First-principles data

[PBE] Mn2Fe2PdNi3 [Pmmm]: volume per atom = 12 A^3/atom